Q: What does TASK give for N-on-O substitutional defect near the amorphous HfO$_2$/amorphous InGaZn$_4$O$_7$ heterointerface (a-InGaZn$_4$O$_7$ side, 4.0 Å from interface 2, local coordination 1 Ga + 2 Zn) (remark: one site in one model; a metastable level in HSE06; the glass itself may hold the carrier; the same calculation in HSE06 missed its lab check)?
A: The thermodynamic transition level ε(+1/0) relative to the valence band maximum of amorphous InGaZn$_4$O$_7$ is 0.67 eV.